Simulation summary

compound; symmetry; system; functional; remark; result
otherwise Cl-covered Si(001)-2×1; -; reaction SiHCl3(g) → SiHCl2* + Cl* (dissociative adsorption) at the two atoms of one dimer (bare Si and bare Si), 2.36 nm² cell; transition-state theory on HSE06-D3(BJ)//r2SCAN+rVV10; r2SCAN+rVV10 missed its lab check on barriers; "log10(rate/s⁻¹) per free site from the gas at 1 Torr, 400 °C 4.2; log10(rate/s⁻¹) per free site from the gas at 1 Torr, 600 °C 3.5; log10(rate/s⁻¹) per free site from the gas at 1 Torr, 800 °C 3.1; log10(rate/s⁻¹) per free site from the gas at 1 Torr, 1000 °C 2.9; lg(k/s⁻¹), adsorbed state → TS, at 400 °C 10.2; lg(k/s⁻¹), adsorbed state → TS, at 600 °C 10.6"
wurtzite GaN with Sc on 4.17% of the cation sites; -; stress-free, one quasi-random Ga46Sc2N48 cell; DFT (PBEsol); not checked against measurements; "static dielectric constant in the c-plane, strain-clamped 10.27; ε_∥(0) for E ∥ c at fixed strain 11.44"
Ge-H scission by F⁻(aq) (SiGe model cluster: GeH(SiH3)2-H); -; 3 further explicit waters, etchant at 1 mol/L, direct path with no adduct; PBE0-D3(BJ)/SMD//B3LYP-D4; "this method missed its lab check; ωB97M-V's barriers for Ge and SiGe are far above those from measured etch rates"; "overall free-energy barrier ΔG‡ (25 °C, largest climb from the reactants or any earlier minimum) 185.5 kJ mol⁻¹; log10 of the reaction rate per bond in 1/s from the Eyring equation at 25 °C with 1 M etchant -19.7"
outward diffusion of O at the Al/Sc-terminated Al3Sc(111) surface; -; 1.1 O atoms/nm², from its most stable site up to 2.15 Å deep to that on the surface; rev-vdW-DF2 + harmonic transition-state theory; not checked against measurements; "log10 k (k in s⁻¹) at 200 °C 9.1; log10 k (k in s⁻¹) at 300 °C 9.8; log10 k (k in s⁻¹) at 400 °C 10.3"
Ga2O3 in the amorphous phase; -; "O atom (bonded to 3 Ga; 3.87 Å from the defect) at interstitial H (charge +1; as a hydroxyl; nearest metals Ga at 2.4 Å, Ga at 2.5 Å, Ga at 2.7 Å, Ga at 3.1 Å and Ga at 3.3 Å)"; LAK on r2SCAN geometries; "such values missed their lab check; a learned potential made the glass; includes a lasting rearrangement of the glass"; ¹⁷O QCC (C_Q) 4.33 MHz
iPrCpH adsorbed on α-cristobalite SiO2(101) with 4.9 single silanols per nm²; -; coverage 0.61 per nm², intact; r2SCAN+rVV10; this method missed its lab check; binding energy to the surface (negative if bound) -0.78 eV
Si–Si bond rupture in aqueous medium with OH⁻ as the etching species (silicon represented by the cluster SiH2(OH)–Si(SiH3)3); -; 3 further explicit waters, etchant at 1 mol/L, associative path; PBE0-D3(BJ)/SMD//B3LYP-D4; "this method missed its lab check; the change with temperature is unreliable"; log10 of the reaction rate per bond in 1/s from the Eyring equation at 80 °C with 1 M etchant 3.1
1st TS for Ti-O cleavage with H2PO4⁻(aq) as the etching species and the Ti(OH)3-OTi(OH)3 cluster standing in for TiO2; -; "3 further explicit waters, etchant at 1 mol/L, a path on which the metal first binds the new group; at this point: Ti-O forms"; B3LYP-D4/C-PCM; -; "titanium–oxygen separation along the bond to the leaving group 1.827 angstrom; imag. freq. (abs. value) 84 1/cm; internuclear distance of the nascent Ti–O bond 2.845 angstrom; entering group–reaction centre–leaving group angle 80 deg"
an isolated pair of neutral Hg and Tl atoms; -; lowest electronic state found, relative to the separate atoms; scalar-relativistic MP2; not checked against measurements; "V(r = 0.45 Å) 8382.7 eV; V(r = 0.9 Å) 645.7 eV; V(r = 1 Å) 409.5 eV; V(r = 1.1 Å) 264.8 eV"
O(2×2)/Ru(0001) surface with hcp-site O at 1/4 ML coverage; -; "C atom (in C4F5; bonded to F and 2 C, and to Ru of the surface; one of 2 alike) of reacted hexafluorobutadiene (split into F (on Ru) and C4F5 (on O and Ru)), coverage 0.99 per nm²"; r2SCAN on r2SCAN+rVV10 geometries; other products may be lower; "initial-state Bader charge of C (no core hole) 0.47 e; C Bader charge (core-hole state, incl. hole charge) -0.39 e; increase in the adsorbate's Bader electron population with the core hole (an overestimate of the charge transfer) 0.92; range (max − min) of C 1s shifts over like atoms in the initial-state approximation 0.18 eV"
amorphous HfO2 with 6.7×10¹⁴ OH/cm²; -; reaction OH* + benzotriazole → C6H4N3* + H2O, 1.19 nm² cell, gas at 10 Pa; transition-state theory on HSE06-D3(BJ)//r2SCAN+rVV10; "r2SCAN+rVV10 missed its lab check on sticking probabilities; a lower path may exist; one patch of a glass that a learned potential made; other bonds change too"; "Arrhenius activation energy referenced to the adsorbed state at 250 °C 0.32 eV; log10 of the first-order rate constant for reaction of the adsorbed species, in s⁻¹, at 250 °C 10.2; log10 of the rate constant of the reverse reaction in s⁻¹ at 250 °C 12.9; log10(r_fwd / s⁻¹) per site at 250 °C, reverse reaction neglected 4.3"
cation-deficient rocksalt AlN with 6.25% Si and 2.08% compensating vacancies on the cation sublattice; -; stress-free, one quasi-random Al44Si3N48 cell; r2SCAN meta-GGA; not checked against measurements; unit-cell edge length a 4.029 angstrom
H-covered Si0.5Ge0.5(001) 2×1 surface, epitaxially strained by −2.0% to match Si; -; "reaction Ge2H6(g) + H* → GeH3* + GeH4(g) (exchange with a surface group; the molecule's Ge atom gives one of its own H atoms to the leaving group, and takes the surface's) at a surface Si atom, 2.36 nm² cell"; r2SCAN+rVV10; one random arrangement of the alloy; "formed Ge-Si bond length in the final state (FS) 2.37 angstrom; formed Ge-H bond length in the final state (FS) 1.53 angstrom"
amorphous WO3 with 4.1 OH per nm² (a model of tungsten's native oxide); -; "reaction [C4H9S]* + MoCl5 → Cl* + [C4H9S]MoCl4 at a full inhibitor layer of butanethiol (bound by BuSH + OH* → C4H9S* + H2O; 4.1 per nm²), 1.46 nm² cell"; r2SCAN+rVV10; "an unconfirmed saddle; one patch of a glass that a learned potential made"; "QTAIM charge of the reacting W atom at the transition state 2.91 e; QTAIM charge of the reacting S atom at the transition state -0.39 e; QTAIM charge of the reacting Mo atom at the transition state 2.12 e; QTAIM charge of the reacting Cl atom at the transition state -0.59 e"
SiMe3(NMe2) adsorbed on amorphous Si2N2O with 1.7 NH2, 3.4 OH and 3.4 NH per nm²; -; coverage 0.85 per nm², intact; ωB97M-V//r2SCAN+rVV10; "not checked against measurements; one small patch, and a learned potential made the glass; the surface is metastable, as it has a lower form"; binding energy to the surface (negative if bound) -0.83 eV
a shorted capacitor of wurtzite Al0.67Sc0.33N (0001) between Al(111) electrodes; -; 8 cation planes thick, ordered alloy with zigzag chains of the rarer cation, fcc Al strained to fit the film, abrupt single-domain model, with 1 N added for each outermost cation at its top interface; r2SCAN+rVV10; "not checked against measurements; an electrode reconstructed; a band edge is near the Fermi level in r2SCAN+rVV10, so carriers may spill into the film; such voltages were far off in lab checks, mostly with the wrong sign"; internal bias voltage at zero displacement field (top minus bottom electron barrier height) -0.09 V
the gas-phase reaction HfCl4(PH3) → HfCl4 + PH3; -; -; CCSD(T)//PBE0-D3(BJ); not checked against measurements; enthalpy of bond dissociation at 298 K 38.7 kJ mol⁻¹
Al3Hf; I4/mmm, No. 139; interstitial Al (Al_{i}), Al-Al dumbbell on Al's site, oriented about ⟨001⟩, D022 structure; PBEsol + dilute-defect thermodynamics with r2SCAN vibrations; not checked against measurements; "log10 c_eq (per lattice site) at 400 °C, stoichiometric composition -8.2; log10 c_eq (per lattice site) at 400 °C, Al-rich by 0.2 at.% -5.7; log10 c_eq (per lattice site) at 400 °C, Hf-rich by 0.2 at.% -9.8"
subsurface interstitial O under the Al-terminated θ-CuAl2(001) surface; -; 1.4 O atoms/nm², most stable site up to 2.15 Å deep; rev-vdW-DF2; -; "O z-coordinate relative to the top atoms of the clean slab (positive towards vacuum) -1.45 angstrom; d_min(O–Al) 1.82 angstrom; partial charge on O from Bader analysis -1.83 e"
Ta2Co; I4/mcm, No. 140; r2SCAN structure; r2SCAN + Boltzmann transport with a constant mean free path; "this method missed its lab check; the bands' parts of the mean Hall coefficient nearly cancel, so unequal scattering could change even its sign"; "ordinary Hall coefficient R_0 at 295 K in a weak field parallel to a (negative for electron-like carriers) 1.75 ×10⁻¹⁰ m³/C; low-field ordinary R_H (295 K, H ∥ c) -2.22 ×10⁻¹⁰ m³/C; orientation-averaged normal Hall coefficient at 295 K (low field, negative for n-type conduction) 0.428 ×10⁻¹⁰ m³/C"
gas-phase reaction AlH2(CH3O) → AlH2 + CH3O; -; -; a collision-limit estimate on PBE0-D3(BJ) with Lindemann falloff; not checked against measurements; upper bound on the rate constant as log10(k/s⁻¹), 300 °C, 100 Pa N2 -23.3
aqueous oxidation of the Si-C bond of Si(OH)3-CH2SiH3 (a cluster model of SiC or SiCO) by H2O2; -; 3 further explicit waters, etchant at 1 mol/L, multistep oxidation; ωB97M-V/C-PCM//B3LYP-D4; "this method missed its lab check; the change with temperature is unreliable"; log10 of the reaction rate per bond in 1/s from the Eyring equation at 80 °C with 1 M etchant -13.3
wurtzite AlN co-doped with Zn (12.5% of cation sites) and Ge (12.5% of cation sites); -; stress-free, one quasi-random Al36Zn6Ge6N48 cell; r2SCAN+rVV10; this method missed its lab check; "ε_∞,⊥ 4.57; electronic dielectric constant along [0001] 4.78"
NiSi2; Fm-3m; free-standing 0.81 nm diameter [110] nanowire, 15 atoms per repeat, as Ni5Si10; r2SCAN meta-GGA; magnetic here, unlike the bulk, perhaps spuriously; "mean relative bond-length change Δd/d_0 on relaxing the ideal bulk-truncated structure -1.9 %; greatest width of the nanowire between atomic centres 6.7 angstrom"